DFT results

[r2SCAN] MgIn4 [I4/m]: absorption of a small sphere in water (400 to 700 nm) = 3.4 μm²/μm³, absorption of a small sphere in water (700 to 1350 nm) = 0.90 μm²/μm³
[r2SCAN] Zn7Ga [Fm-3m]: absorption of a small sphere in water (400 to 700 nm) = 7.2 μm²/μm³, absorption of a small sphere in water (700 to 1350 nm) = 0.28 μm²/μm³
[r2SCAN] Nb2WRh [P4/mmm]: absorption of a small sphere in water (400 to 700 nm) = 10 μm²/μm³, absorption of a small sphere in water (700 to 1350 nm) = 2.7 μm²/μm³
[r2SCAN] Zn3InGa3 [P6_3/mmc]: absorption of a small sphere in water (400 to 700 nm) = 4.1 μm²/μm³, absorption of a small sphere in water (700 to 1350 nm) = 1.3 μm²/μm³
[r2SCAN+rVV10] Ca2AgSb2 [C2/m]: absorption of a small sphere in water (400 to 700 nm) = 15 μm²/μm³, absorption of a small sphere in water (700 to 1350 nm) = 4.3 μm²/μm³
[r2SCAN] Zr3Sn [Cmcm]: absorption of a small sphere in water (400 to 700 nm) = 15 μm²/μm³, absorption of a small sphere in water (700 to 1350 nm) = 5.2 μm²/μm³
[r2SCAN] Ti2Ta3B6 [Cmmm]: absorption of a small sphere in water (400 to 700 nm) = 13 μm²/μm³, absorption of a small sphere in water (700 to 1350 nm) = 4.4 μm²/μm³
[r2SCAN] Hf3Cu4Si2 [P-62m]: absorption of a small sphere in water (400 to 700 nm) = 12 μm²/μm³, absorption of a small sphere in water (700 to 1350 nm) = 4.7 μm²/μm³
[r2SCAN] Sc2Cu4Zn5 [Fmmm]: absorption of a small sphere in water (400 to 700 nm) = 20 μm²/μm³, absorption of a small sphere in water (700 to 1350 nm) = 4.1 μm²/μm³
[r2SCAN] PdPt8Cu2 [C2/m]: absorption of a small sphere in water (400 to 700 nm) = 12 μm²/μm³, absorption of a small sphere in water (700 to 1350 nm) = 2.1 μm²/μm³
[r2SCAN] Mg3Ga2Al [Ibam]: absorption of a small sphere in water (400 to 700 nm) = 6.6 μm²/μm³, absorption of a small sphere in water (700 to 1350 nm) = 3.6 μm²/μm³
[r2SCAN] Ca2PtSi2 [C2/m]: absorption of a small sphere in water (400 to 700 nm) = 16 μm²/μm³, absorption of a small sphere in water (700 to 1350 nm) = 9.0 μm²/μm³
[r2SCAN] HfZr2Ti [I-4m2]: absorption of a small sphere in water (400 to 700 nm) = 16 μm²/μm³, absorption of a small sphere in water (700 to 1350 nm) = 4.7 μm²/μm³
[r2SCAN] Pd6Sb2Se [P-62m]: absorption of a small sphere in water (400 to 700 nm) = 21 μm²/μm³, absorption of a small sphere in water (700 to 1350 nm) = 6.1 μm²/μm³
[r2SCAN] Y2MgGa9 [P4/mmm]: absorption of a small sphere in water (400 to 700 nm) = 7.7 μm²/μm³, absorption of a small sphere in water (700 to 1350 nm) = 2.3 μm²/μm³
[r2SCAN] ZrVSi [P4/nmm]: absorption of a small sphere in water (400 to 700 nm) = 14 μm²/μm³, absorption of a small sphere in water (700 to 1350 nm) = 4.4 μm²/μm³